LAK on r2SCAN geometries gives an O atom (bonded to 3 In and 1 Ga at 1.90 to 2.32 Å) in low-density amorphous InGaZnO4 (5.53 g/cm³) (pristine, quenched model 1) (remark: such values missed their lab check; a learned potential made the glass) a quadrupole coupling C_Q of ¹⁷O of -2.78 MHz.
r2SCAN+rVV10 gives the band of the symmetric C-H stretch of CH3 bonded to O (2 modes per cell) at the reacting site after the step O-H* + SiPh(OMe)3 → O-SiPh(OMe)2* + MeOH on OH-terminated amorphous SiO2 (4.1 OH nm⁻²) (A_cell = 1.5 nm²) (remark: one small patch, and a learned potential made the glass; the product may have lower forms) a mean length of the stretching bonds of 1.094 Å and a Cartesian force constant between the bond's two atoms (along the bond) of 29.7 eV/Å².